NbMoPt6 (P4/mmm) by PBEsol => density 18.46 g/cm³, mean distance to the nearest neighbour 2.782 Å, lattice constant a 3.941 Å, lattice constant c 7.871 Å, mean distance from the Mo site to its 12 nearest neighbours 2.788 Å
MnCo2 (Fd-3m) by PBEsol => density of states within about 0.2 eV of the Fermi level 1.114 states/eV per atom, spin polarisation near the Fermi level -54.59 %, shear modulus (Hill average) 69.55 GPa, Young's modulus (Hill average) 185.0 GPa, elastic constant C11 240.1 GPa, elastic constant C12 151.6 GPa
C7H3F2As (P21/m) by r2SCAN+D3(BJ) => density 1.922 g/cm³, mean distance to the nearest neighbour 1.256 Å, lattice constant a 3.867 Å, lattice constant b 7.632 Å, lattice constant c 11.71 Å, β of the conventional cell 90.93 °
PrSCl (P4/nmm), sheared by +3.6% between the [110] and [001] axes by B3LYP => largest spin moment on one atom 1.912 μB
ordered Zn0.5Cd0.5Te (P-4m2), [110] axis strained uniaxially by -3% by PBEsol => calculated band gap 0.8 eV
V2Pt3S4Se6 (P3m1), biaxially strained by +1.5% in the (0001) plane, cell otherwise fixed by HSE06+D3(BJ) => calculated band gap 0.0 eV
CoNiCu (P3m1) by SevenNet-0 (machine-learned potential) => volume 11 Å³/atom
TiReS4 (P-3m1) by r2SCAN+D3(BJ) => energy of formation -0.9 eV/atom
Ti3VMoC5 (Cm) by r²SCAN => calculated band gap 0.0 eV
Ti2Pt3S4Se6 (P3m1), at 2 GPa by rev-vdW-DF2 => density of states within about 0.4 eV of the Fermi level 0.392 states/eV per atom
In2Ga3Al3As8 (P3m1) by PET-OMat-S (machine-learned potential) (remark: without LO-TO splitting) => top optical phonon 352 cm-1
Ti3S5 (C2/c) by r²SCAN => calculated band gap 0.0 eV
SnHg3S4 (P-43m), -1% biaxial strain in the (001) plane by HSE06 => density 6.366 g/cm³, mean distance to the nearest neighbour 2.600 Å, shortest distance from Sn to its first shell of neighbours 2.751 Å, longest distance from Sn to its first shell of neighbours 2.751 Å, strain normal to the (001) plane 1.519 %
In3S4 (Cmmm) by PET-MAD-S 1.6 (machine-learned potential) => energy of formation -0.7 eV/atom
silver gallium diselenide (P-4m2) by r²SCAN => lattice constant a 3.953 Å, lattice constant c 6.351 Å, density 5.614 g/cm³, mean distance to the nearest neighbour 2.488 Å; vs experimental value: AgGaSe2 (chalcopyrite, I-42d): density 5.7 g/cm³ (298 K)
LiCa2AgCl6 (R3), (0001) biaxial strain, ε = +1% by HSE06 => lattice constant a 6.890 Å, lattice constant c 18.45 Å, density 2.677 g/cm³, mean distance to the nearest neighbour 2.622 Å, shortest distance from Cl to its first shell of neighbours 2.532 Å, longest distance from Cl to its first shell of neighbours 3.048 Å